DFT results

Pt2Y5O12 (#12) by r2SCAN meta-GGA -> shear modulus G 70 GPa, elastic modulus 184 GPa
MnCu2SiTe4 (#121) by r2SCAN meta-GGA -> shear modulus G 23 GPa, elastic modulus 60 GPa
Ti4C3 (#12) by r²SCAN+rVV10 -> shear modulus G 136 GPa, elastic modulus 335 GPa
CoTiB3 (#63) by r2SCAN meta-GGA -> shear modulus G 228 GPa, elastic modulus 538 GPa
MoNa3N3 (#9) by r²SCAN+rVV10 -> shear modulus G 29 GPa, elastic modulus 76 GPa
MnIn7As8S32 (I-4) by r²SCAN+rVV10 -> shear modulus G 12 GPa, elastic modulus 30 GPa
AlMg (#123) by r2SCAN meta-GGA -> shear modulus G 37 GPa, elastic modulus 92 GPa
HfGeO4 (I41/a) by r2SCAN meta-GGA -> shear modulus G 104 GPa, elastic modulus 272 GPa
face-centered cubic Pr by r2SCAN meta-GGA -> shear modulus G 15 GPa, elastic modulus 38 GPa [measured: Pr (α, P63/mmc): shear modulus = 13.5 GPa; Pr (α, dhcp, P63/mmc): Young's modulus = 37.3 GPa (300 K)]
V3Ti2LiO8 (#166) by r²SCAN+U -> shear modulus G 68 GPa, elastic modulus 179 GPa
Zr2Sc3 (#12) by r2SCAN meta-GGA -> shear modulus G 40 GPa, elastic modulus 99 GPa
Na2Zn2S3 (P21/c) by r2SCAN meta-GGA -> shear modulus G 18 GPa, elastic modulus 46 GPa